First-principles data

Calculations on Hf2IrGa3 (space group R-3m) with hybrid DFT (HSE06) (remark: doubtful: it includes the strain energy of another functional's geometry) yield a ΔHf of -0.65 eV atom⁻¹.

With MACE-MPA-0 (machine-learned potential), we obtain for Ru3Ag2Co2 (space group #12) a ΔHf of 0.40 eV atom⁻¹.

Calculations on SrCaFePbO6 (space group #216) with DFT (r2SCAN) yield a ΔHf of -1.98 eV atom⁻¹.

With MS2, we obtain for SrCd2Bi2 (space group #164) (remark: doubtful: it includes the strain energy of another functional's geometry) a ΔHf of -0.37 eV atom⁻¹.